Within r2SCAN, Ag incorporated on the In sublattice (AgIn) in bixbyite In2O3 (In(C2) site, q = 0) is found to have a smallest eigenvalue of the on-site force-constant matrix of Ag of 8.5 eV/Å², an Ag self-force constant in the principal direction of intermediate stiffness of 25.6 eV/Å² and an on-site IFC of Ag (stiffest axis) of 26.3 eV/Å².